{"compound": "La2AuTl", "space_group": "P4/mmm", "method": "r²SCAN", "energy above the lowest-energy combination of other phases [meV/atom]": 35, "density of states at the Fermi energy [per eV per atom]": 0.95}